Calculated properties

Task: estimate the r²SCAN result for Ge2SnSi2C3 (P1, #1).
Answer: formation enthalpy 0.42 eV atom⁻¹